Calculations on ZrNi2Be3 (space group P6/mmm) with r²SCAN+rVV10 yield an E_form of -0.44 eV/atom. With DFT-PBEsol, we obtain for a HoScMg(101) slab (space group Pnma) a WF of 3.36 eV. Calculations on LuGaO3 (space group P63cm) (temperature: 300) with Boltzmann equation in PET-MAD, on a structure that the potential relaxed and DFT didn't yield a directionally averaged lattice contribution to the thermal conductivity at room temperature (MLFF + BTE) of 13.58 W m⁻¹ K⁻¹, a MLIP-BTE average κ_lat at room temperature with no isotope scattering of 13.81 W m⁻¹ K⁻¹, an average fractional linewidth Γ/ω at room temperature from the phonon BTE with an ML potential of 1.94 %, a relative coherence contribution to the lattice thermal conductivity at room temperature (BTE, machine-learned potential) of 3.61 %, a 4ph share of the total scattering rate of heat-carrying phonons at room temperature (phonon BTE with an ML potential) of 4.0 % and a phonon MFP at 50% of cumulative κL at room temperature from the Boltzmann transport equation with an MLIP of 107.6 nm. Calculations on Bi2O3 (space group P63mc) with r²SCANh yield an E_form of -1.18 eV/atom. In the lab, Bi2O3 (P21/c) shows a formation enthalpy of -564 kJ/mol.